Calculations on O on N's site next to Sc on Al's site in wurtzite AlN [P63mc] (charge 0, spin 1/2, about C1 symmetry, nucleus: O with 3 Al at 1.84 to 1.96 Å and 1 Sc at 2.14 Å, part of the defect, 2.14 Å from the atom with the most spin) with r²SCAN on HSE06 geometries yield an electric quadrupole interaction constant eQV_zz/h of O-17 of 2.11 MHz and a spin density integrated over the atom's Voronoi cell of 0.069 electrons.
Calculations on the reaction CH3CH(CH3)OH* → CH3CH(CH3)O* + H* on Ru(0001) precovered with 2.0 CH2CHCHCH2 per nm² (1.02 nm² cell) with r²SCAN+rVV10//rev-vdW-DF2 (remark: the same calculation in rev-vdW-DF2 missed its lab check on clean surfaces' barriers) yield a barrier height from the adsorbed reactant to the transition state of 0.56 eV and a coverage-induced shift of the transition-state energy from its clean-surface value, both relative to the gas phase of 0.09 eV.
Calculations on the CH₂CHCH₂O adsorbate on Ni(111) with r²SCAN+rVV10//rev-vdW-DF2 (remark: the same calculation in rev-vdW-DF2 missed its lab check) yield an energy of formation from CH₄(g), H₂O(g) and H₂(g) of 2.59 eV.
With r²SCAN on HSE06 geometries, we obtain for a Sc–F defect pair (Sc_{Mg}–F_{O}) in magnesium oxide [Fm3̄m] (charge 0, spin 1, about Cs symmetry, nucleus: Sc with 5 O at 2.19 to 2.26 Å and 1 F at 2.34 Å, part of the defect and with the most spin) (remark: transition-metal guests' couplings missed their lab check; the ground state is unsure; the orbital term is left out, and may be large) a ⁴⁵Sc isotropic hfc constant of 104 MHz and an anisotropic hyperfine constant b of ⁴⁵Sc (A∥ = a + 2b) of -16.9 MHz.
Calculations on Lu on Hf's site next to Ti on Hf's site in monoclinic HfO2 [P21/c] (charge 0, spin 1/2, about C1 symmetry, nucleus: Lu with 7 O at 2.14 to 2.33 Å, part of the defect, 3.91 Å from the atom with the most spin) with DD-PBE0 on HSE06 geometries yield a spin density integrated over the atom's Voronoi cell of 0.000 electrons.
With DFT-LDA, we obtain for (Sc, P) co-doped monoclinic Hf₀.₅Zr₀.₅O₂ (P21/c) with 3.12% Sc and 3.12% P on the cation sites (stress-free, one quasi-random Hf15Zr15ScPO64 cell) (remark: not checked against measurements) an energy referenced to the polar Pca21 structure of -34.3 meV per formula unit.
Calculations on an O atom (bonded to 2 In, 1 Ga and 1 Zn; 2.93 Å from the defect) at an O vacancy (charge 0; the missing O was bonded to 2 In, 1 Ga and 1 Zn; nearest metals In at 1.8 Å, Zn at 1.9 Å, In at 2.3 Å, Zn at 3.2 Å and Ga at 3.2 Å) in amorphous In-Ga-Zn oxide (In:Ga:Zn = 1:3:2) with HSE06 on r²SCAN geometries (remark: such values missed their lab check; a learned potential made the glass; includes a lasting rearrangement of the glass) yield a C_Q(¹⁷O) of 2.57 MHz.
Calculations on an isolated Mg atom on the clean (101̄0) surface of wurtzite-phase ZnO (unreacted with the surface) with rev-vdW-DF2 (remark: the same calculation in r2SCAN+rVV10 missed its lab check; rests on an intact structure that is metastable against reacting with the surface) yield an adsorption energy relative to the isolated gas-phase atom (positive = exothermic) of 1.96 eV.
Calculations on the etch step (*Si)3Si• + PF5(g) → (*Si)3SiF + PF4(g) (the dangling bond taking F from PF5) on mono-F-terminated Si(111), one F per top-layer Si (1.15 nm² cell) with r²SCAN+rVV10 (remark: not checked against measurements) yield a reaction energy of the product desorption step of 0.20 eV.
Calculations on F on As's site in Ga7AlAs8 [F-43m] (an ordered alloy, on the 16e site with 1 Al + 3 Ga neighbours at a mean 2.45 Å) with r²SCAN with HSE06 band edges yield a ZPL energy for electron capture by the +2 charge state of 0.74 eV, a Franck–Condon shift for electron capture at charge +2 of 0.26 eV and a classical electron capture barrier for charge state +2 of 0.22 eV.
With r²SCAN+rVV10, we obtain for the band of the antisymmetric C-H stretch of CH3 bonded to C (2 modes per cell) at the reacting site after the step EtSH → SEt* + H* (EtSH dissociates at a bond to H) on bare W(110) (1.1 nm² cell) (remark: such values missed their lab check in r2SCAN+rVV10; the product may have lower forms) a lowest harmonic frequency in the band of 3089 cm-1 and an ω_harm (highest mode of the band) of 3093 cm-1.
Calculations on the Au interstitial (Auᵢ) in alpha-beryllium oxide (in the growth that favours it most, with chemical potentials relative to the elements of 0 eV for Au) with r²SCAN with HSE06 band edges (remark: a lower state may be missing; not checked against measurements) yield a defect formation energy of the +1 charge state for E_F at the valence band edge of 7.67 eV, a defect formation energy of the 0 charge state for E_F at the valence band edge of 13.64 eV and a defect formation energy E^f for a mid-gap Fermi level of 12.46 eV.
Calculations on a surface O atom (bonded to 2 Al, and to Si of the adsorbate; 0.2 Å above the adsorbate-free surface's top heavy atom; one of 2 alike) beside the adsorbed product of the step SiCl3* → SiCl2* + Cl* (earlier: Si2Cl6 dissociates at its bond to SiCl3; SiCl3 = trichlorosilyl) on pristine α-Al₂O₃(0001) (coverage 0.73 per nm²) with r²SCAN+rVV10 (remark: the product may have lower forms) yield a min. O-Al bond distance of 1.89 angstrom, a length of the longest oxygen–aluminum bond of 2.04 angstrom and an O–Si(ads) bond length of 1.64 angstrom.
Calculations on defective rutile TiO₂ with 2 Ti substituted by W and 1 additional Ti atom removed in a cell of 16 formula units (lowest arrangement found, stress-free, space group Fmmm) with DD-PBE0 on r²SCAN+rVV10 geometries (remark: not checked against measurements) yield a calculated band gap E_g of 3.2 eV.
With ωB97X-D3(BJ), we obtain for the bimolecular gas-phase exchange YCl₃ + SiH(CH₃)₃ → YHCl₂ + SiCl(CH₃)₃ a r(Y–H) for the bond formed in the first product of 1.97 angstrom, a first-product Mayer bond order for the newly created Y–H bond of 0.95, a Hirshfeld partial charge on the Y atom of the first product of 0.86 e, a length of the new silicon–chlorine bond in the second reaction product of 2.08 angstrom, a MBO(Si–Cl) for the new bond in the second product of 1.09 and a Hirshfeld partial charge q(Si) in the second product of 0.39 e.
Calculations on Cl_O in amorphous Ga-Zn oxide (Ga:Zn = 5:1) (charge -1, as a chloride ion, with two electrons trapped near it, with Cl bonded to Ga at 2.34 Å) with r2SCAN meta-GGA (remark: a learned potential made the glass; the ion has left its site, so it's more like an interstitial near a neutral vacancy) yield a largest harmonic vibrational wavenumber with only the defect atoms free to move of 262 cm-1 and a net charge on that Cl (Bader partitioning) of -0.68 e.
Calculations on a Ca–Ca defect pair (Ca_{La}–Ca_{La}) in rhombohedral lanthanum aluminate [R3̄c] (in its lowest form at each charge) with HSE06 hybrid DFT (remark: rough, as the host's stress is far from linear; not checked against measurements) yield a linear pressure coefficient of ε(0/-1) − E_VBM of -22 meV/GPa and a d[E_C − ε(0/-1)]/dP of 13 meV/GPa.
With PBEsol on r²SCAN geometries, we obtain for an extra Zr atom in amorphous Pd80Si20 (relaxed from the largest voids, mean over sites) (remark: not checked against measurements; a learned potential made the glass) a heat of solution relative to bulk Zr of -1.51 eV.
With rev-vdW-DF2, we obtain for atomic C adsorbed on Ru/Si-terminated CsCl-type RuSi(110) precovered with 6.2 CO per nm² (0.97 nm² cell) a d_min(C–Si), adsorbate C to surface Si of 1.78 angstrom and a d_min(C–Ru), adsorbate C to surface Ru of 2.20 angstrom.
Calculations on a Ti–C defect pair (Ti_{In}–C_{O}) in cubic indium oxide (charge +2, spin 1/2, on the In site with 6 O at a mean 2.19 Å, about C1 symmetry, nucleus: In with 5 O at 2.12 to 2.16 Å, 3.46 Å from the atom with the most spin) with PBEsol on HSE06 geometries (remark: the isotropic part lacks core polarization) yield an indium-115 isotropic HFC constant of 64.6 MHz and a ¹¹⁵In anisotropic HF coupling A_aniso (A∥ = A_iso + 2A_aniso) of 3.78 MHz.
With HSE06-D3(BJ)//r²SCAN+rVV10, we obtain for the etch step HCl(g) → Cl (on 2 La) + H (on 1 OH) (HCl splitting its H-Cl bond, starting over La and O) on hydroxylated hexagonal La2O3(0001), with 10.0 OH per nm² (1.20 nm² cell) (remark: the surface has many forms, and lower ones may exist; the surface is metastable, as it has a lower form) a calculated E_g of the thin slab before reaction, surface states included of 4.35 eV, a position of the slab's highest filled level prior to reaction, with the vacuum level set to zero of -5.24 eV, an E_LUMO − E_vac of the slab before reaction of -0.89 eV and a calculated E_g of the thin slab with adsorbed products, surface states included of 5.01 eV.
Calculations on [Zr(C₅H₈NO₄)(OH)₃(H₂O)]⁰(aq) (distorted octahedral, singlet, ligand bound by 2 carboxyl O, protonated at amine N; ligand, in any protonation state: L-glutamate) with ωB97M-V/SMD//B3LYP-D4 with no outer waters yield an ε_HOMO of -10.346 eV, an orbital energy of the possibly diffuse LUMO of 0.693 eV, a continuum solvation energy of -203.5 kJ mol⁻¹ and a dipole moment of 14.34 D.
With r²SCAN+rVV10, we obtain for a shorted capacitor of wurtzite Ga0.67Sc0.33N (0001) between Ta-ended TaC(111) electrodes (8 cation planes thick, ordered alloy with zigzag chains of the rarer cation, rock-salt TaC strained to fit the film, abrupt single-domain model, at the interface that the polarization points away from) (remark: not checked against measurements) an areal density of contacts between nitrogen in the film and tantalum in the electrode of 10.6 per nm², a shortest N(film)–Ta(electrode) distance of 2.07 angstrom, an avg. contact length, film N to electrode Ta of 2.09 angstrom, an areal density of contacts between scandium in the film and tantalum in the electrode of 10.6 per nm², a shortest Sc(film)–Ta(electrode) distance of 3.16 angstrom and an avg. contact length, film Sc to electrode Ta of 3.16 angstrom.
With r²SCAN on HSE06 geometries, we obtain for a vacancy–Al defect pair (V_{O}–Al_{Ge}) in quartz-type germanium dioxide (charge 0, spin 1/2, about C1 symmetry, nucleus: O with 2 Ge at 1.73 to 1.77 Å, 1.77 Å from the atom with the most spin) (remark: in a test radical the isotropic part was over 25% off the all-electron value) an isotropic hyperfine parameter a for ¹⁷O of -108 MHz and a ¹⁷O anisotropic HFCC A_aniso (A∥ = A_iso + 2A_aniso) of -12.8 MHz.
With r2SCAN meta-GGA, we obtain for an O atom (bonded to 4 In; 3.90 Å from the defect) at an O vacancy holding one H (charge -1; as H on metal; the missing O was bonded to 3 In and 1 Zn; nearest metals In at 2.1 Å, In at 2.1 Å, In at 2.4 Å, Zn at 2.4 Å and Zn at 3.0 Å) in amorphous InGaZnO4 (remark: such values missed their lab check; a learned potential made the glass; it may ionize in a larger cell; metals trap two of the electrons, and in HSE06 such forms are almost never as stable as charge +1) a C_Q(¹⁷O) of 3.14 MHz and an electric field gradient asymmetry parameter of 0.72.
With LAK with a full core hole on r²SCAN geometries, we obtain for an O atom (neighbours Ga at 1.92 Å (which has 5 O), In at 2.13 Å (6 O), In at 2.19 Å (6 O), Zn at 2.36 Å (5 O)) in amorphous In-Ga-Zn oxide (In:Ga:Zn = 2:3:1) (defect-free, quenched sample 5, rearranged to a lower form, 1 eV broadening, energy scale calibrated to ZnO's measured peak) (remark: such values missed their lab check; a learned potential made the glass) an O K-edge XANES onset energy at σ = 0.25 Mb of 531.63 eV, an O K-edge XAS intensity-weighted average energy (IWAE, 528–548 eV) of 538.44 eV, a photon energy of the 1st of 4 absorption maxima at the oxygen K edge of 533.6 eV, an energy position of oxygen K-edge XANES peak 2 of 4 of 538.4 eV, an O K-edge XANES peak position (peak 3 of 4) of 541.1 eV and a position of the 4th of 4 absorption peaks at the O K edge of 545.7 eV.
With r²SCAN+rVV10//rev-vdW-DF2, we obtain for the reaction 2 NiCp(NO)(g) + 3 Al(CH3)3(g) + 21/2 H2(g) → Ni2Al3(s) + 2 CpH(g) + 9 CH4(g) + 2 NH3(g) + 2 H2O(g) (remark: this method missed its lab check, putting depositions too far uphill) a reaction energy without zero-point or thermal corrections of -16.94 eV, a ΔG at 200 °C with each gas at 1 bar of -14.35 eV, a ΔG at 300 °C with each gas at 1 bar of -14.18 eV and a ΔG at 400 °C with each gas at 1 bar of -13.96 eV.
Calculations on the band of the Si-O stretch of OH bonded to Si (2 modes per cell) at the reacting site after the step O-HfI3* + NH3 → O-HfI2(NH2)* + HI (earlier: HfI4 binds at O-H and loses I as HI) on Q³ α-cristobalite SiO₂(101) surface (4.9 SiOH nm⁻²) (1.6 nm² cell) with GGA-PBEsol (remark: another conformer than in r2SCAN+rVV10; the product may have lower forms) yield an average interatomic distance in the bonds that stretch of 1.620 angstrom.
With r2SCAN meta-GGA, we obtain for cleavage on the (100) plane of strontium oxide [Fm3̄m] (cut between atomic planes 2.58 Å apart, with Sr and O outermost on both sides) an energy per unit area to pull the two half-crystals rigidly apart by 0.15 Å of 0.051 J/m2, an energy per unit area to pull the two half-crystals rigidly apart by 0.3 Å of 0.165 J/m2, an energy per unit area to pull the two half-crystals rigidly apart by 0.45 Å of 0.303 J/m2, an energy per unit area to pull the two half-crystals rigidly apart by 0.6 Å of 0.443 J/m2, an energy per unit area to pull the two half-crystals rigidly apart by 0.8 Å of 0.615 J/m2 and an energy per unit area to pull the two half-crystals rigidly apart by 1.05 Å of 0.794 J/m2.
With TASK, we obtain for an O vacancy with added 2 H near the interface of amorphous Al2O3 on amorphous SiO2 (1.7 Å into the amorphous SiO2 from interface 1) (remark: one site in one model; the passivant doesn't stay bonded at the defect; includes a wider rearrangement of the stack; an unsure charge correction; the same calculation in HSE06 missed its lab check) a (+4/+2) charge transition level above the VBM of amorphous Al₂O₃ of 0.71 eV.
Calculations on an additional O atom in a-Ti₆₀Ni₄₀ (mean over cells, at the highest saddle of the easiest endless path) with r2SCAN meta-GGA (remark: a learned potential made the glass) yield a r_min from O to the host of 1.90 angstrom and a first-shell coordination number of O of 4.
Calculations on an added W atom in pentatungsten trisilicide [I4/mcm] (having taken the site of one Si, which it pushed off) with LAK + defect scattering theory (remark: not checked against measurements; less reliable, as a host atom has left its site; spin-orbit coupling would change it) yield an isotropic average of the dilute-limit defect resistivity per at.% of 123 μΩ cm per at.%.